1. Ir5Cu (P4/mmm): SevenNet-l3i5 (machine-learned potential) bulk modulus 304 GPa
2. VSn4S10 (P-3m1): rVV10 volume 23 Å³/atom
3. MnPt₆Zn (P4/mmm, no. 123): SevenNet-0 (machine-learned potential) lowest optical phonon at the zone centre (negative if imaginary) 55.59 cm⁻¹
4. YMnFeSi₂ (C2, no. 5): optPBE-vdW density of states within about 0.4 eV of the Fermi level 0.761 states/eV per atom, spin polarisation near the Fermi level -31.76 %, largest spin moment on one atom 1.909 μB
5. Sr₂CaLaNi₈ (R3m, no. 160), P = 12 GPa: r²SCAN volume 15 Å³/atom
6. Cu₂AuSn (P4/mmm, no. 123): r²SCAN density 11.70 g/cm³, mean distance to the nearest neighbour 2.779 Å, lattice constant a 4.079 Å, lattice constant c 3.777 Å, mean distance from the Au site to its 12 nearest neighbours 2.814 Å
7. C₄H₁₂F₄O₂S₂Pb₂ (P1̄, no. 2), P = 4.5 GPa: r2SCAN+rVV10 computed smallest direct gap 4.229 eV
8. ordered Cd₀.₅Zn₀.₅Se₀.₇₅Te₀.₂₅ (C2, no. 5): MN15-L electron effective mass 0.12 m_e
9. AuRhS₂ (P2/c, no. 13): HSE06 computed smallest direct gap 1.025 eV, hole mass (harmonic mean over directions) 0.320 m_e
10. PbGe3SSe3 (Cm): PET-OMat-S (machine-learned potential) lowest optical phonon at the zone centre (negative if imaginary) 49.47 cm⁻¹
11. CuAg₅As₂S₈ (C2, no. 5), P = 0.5 GPa: HSE06 computed smallest direct gap 1.636 eV
12. Rh₄CuNiAl₆ (C2/m, no. 12): r²SCAN lattice constant a 8.407 Å, lattice constant b 5.884 Å, lattice constant c 6.754 Å, density 7.409 g/cm³, mean distance to the nearest neighbour 2.546 Å, β of the conventional cell 111.0 °
13. Hf5Fe4Au (P4/mmm), on the lattice of Ti5Fe4Au: r²SCAN computed band gap 0.0 eV
14. Hf2VS2Se4 (Cm): r2SCAN+D3(BJ) lattice constant a 18.69 Å, lattice constant b 3.609 Å, lattice constant c 6.028 Å, density 6.435 g/cm³, mean distance to the nearest neighbour 2.530 Å, β of the conventional cell 90.28 °
15. BaSrFe2O6 (P4/mmm), spins up-up-down: GGA-PBEsol (remark: doubtful) energy relative to the parallel start 33.42 meV per Fe atom
16. VTaS₄ (Pnc2, no. 30): MACE-MPA-0 (machine-learned potential) volume 19 Å³/atom
17. Nb₂CSb MAX phase: HISS computed band gap 0.0 eV
18. Ti6CoAg (I4/mmm): GGA-PBEsol volume 15 Å³/atom
19. NbTa₂SiC₄ (P3m1, no. 156): r²SCAN elastic constant C33 347.0 GPa, elastic constant C44 66.34 GPa, Poisson's ratio (Hill average) 0.318, longitudinal speed of sound in a polycrystal 6.269 km/s, transverse speed of sound in a polycrystal 3.238 km/s, elastic Debye temperature 457.4 K
20. alpha-Co (P6₃/mmc, no. 194), parallel (FM) spin order: HSE06 density of states within about 0.4 eV of the Fermi level 0.502 states/eV per atom, spin polarisation near the Fermi level -65.19 %, largest spin moment on one atom 1.813 μB [measured: Co (P63/mmc): ordered moment = 1.72 μB (for Co, 0 K, neutron diffraction)]
21. Cs2AuI3Br2 (P-1): GW (G0W0@r2SCAN) computed smallest direct gap 0.967 eV
22. Co3CuAl4 (P4/mmm), +2.4% uniaxial strain along [100], other dimensions held: r²SCAN density of states within about 0.2 eV of the Fermi level 0.404 states/eV per atom, uniaxial stress, positive in tension 6.644 GPa
23. In₂Ga₅P₆Sb (R3m, no. 160): r²SCAN (remark: doubtful: the gap is so narrow that the bands may be inverted) hole mass (harmonic mean over directions) 0.191 m_e
24. Sc₂In₃Al₂N₇ (I4mm, no. 107): PET-OMat-S (machine-learned potential) lowest optical phonon at the zone centre (negative if imaginary) -220.0 cm⁻¹
25. CuAlTe2 (Ama2): PBE0 computed band gap 1.4 eV [measured: CuAlTe2 (I-42d): band gap = 2.06 eV]
26. Co₆NiPd (Pm, no. 6), Pm-ordered, unlike-pair fraction 67%: HSE06 (remark: doubtful: it includes the strain energy of another functional's geometry) energy relative to the Pmm2 order -1.886 meV/atom
27. beta-Si3N4 (P63/m), -2.4% uniaxial strain along [0001], other dimensions held: GFN1-xTB (tight binding) electron effective mass 1.19 m_e [measured: Si3N4 (amorphous): electron mass = 0.5 m_e (film, approximate value)]
28. MgP₄O₈ (P1̄, no. 2): r2SCAN+D3(BJ) formation energy -1.6 eV/atom
29. W₉Cu (Cmmm, no. 65): SCAN density of states within about 0.2 eV of the Fermi level 0.449 states/eV per atom
30. CaMnRuSi₂ (I4̄m2, no. 119), 120° magnetic spiral: HSE06 magnetic moment 0.0 μB/atom
31. Ca₂CdO₃ (Immm, no. 71): GGA-PBEsol volume 13 Å³/atom
32. A15 V₃Pt, P = 6 GPa: WC density of states within about 0.2 eV of the Fermi level 1.420 states/eV per atom